Simulation summary

compound & space group & theory & density [g/cm³] & cohesive energy [eV/atom] \\
\hline
Mn3NbO6 & P1 & r²SCAN & 5.24 & 5.64 \\